Simulation summary

| formula | symmetry | case | method | work function [eV] |
|---|---|---|---|---|
| Ag₃Mg₄(001) slab | I4/mmm | Mg-terminated, with Ag beneath | DFT-r2SCAN | 3.22 |